At the rev-vdW-DF2 level, CF2 adsorbed on bare TiN(111), ending in Ti (coverage 1.08 per nm², intact) (remark: at best metastable, as a reacted form is lower in r2SCAN+rVV10) shows a shortest bond from adsorbate C to surface Ti of 2.08 Å.